Calculations on Si on In's site next to interstitial H in zinc-blende InP (F-43m) (charge +1, spin 1/2, about C3v symmetry, nucleus: In with 4 P at 2.54 to 2.59 Å, 6.86 Å from the atom with the most spin, mean of 3 alike) with HSE06 (remark: this charge is never the stable one; the isotropic part lacks core polarization) yield a principal ¹¹⁵In hyperfine coupling constant of smallest magnitude of 107 MHz, a ¹¹⁵In A-tensor principal component (middle in magnitude) of 108 MHz and a ¹¹⁵In HFC tensor principal value of greatest magnitude of 130 MHz.